compound & symmetry & functional & shear modulus [GPa] & elastic modulus [GPa] & expt. \\
\hline
tin sesquiselenide (Sn2Se3) & #148 & r2SCAN meta-GGA & 14 & 38 & - \\
Be5ZnAs2Se3 & #44 & r2SCAN+rVV10 & 53 & 131 & - \\
Li2V3Se4 & #164 & r2SCAN meta-GGA & 42 & 103 & - \\
VSe & P63/mmc & r2SCAN meta-GGA & 52 & 128 & - \\
RuS2 & Pnnm & r2SCAN meta-GGA & 117 & 286 & - \\
LuCu6Ta7O22 & C2 & r2SCAN+U & 85 & 226 & - \\
V2B2N2(BF4)F3 & #149 & r2SCAN+U+rVV10 & 24 & 60 & - \\
β-PrZnPO & #166 & r2SCAN meta-GGA & 56 & 141 & - \\
Mg2W3O8 & P63mc & r2SCAN+U & 86 & 224 & - \\
K2Au3S2I & #166 & r2SCAN meta-GGA & 5 & 14 & - \\
Hg2Te & #164 & r2SCAN meta-GGA & 6 & 17 & - \\
vanadium pentoxide (V2O5) & #11 & r2SCAN+U & 21 & 52 & - \\
NaCu2 & #227 & r2SCAN meta-GGA & 35 & 89 & - \\
β-aluminum titanate & - & r2SCAN meta-GGA & 105 & 268 & Young's modulus 18 GPa (300 to 1260 K, mean over range, likely microcracked ceramic) \\
Na2B3C3 & P63/mcm & r2SCAN meta-GGA & 67 & 170 & - \\
NaInSeS & R3m & r2SCAN+rVV10 & 31 & 77 & - \\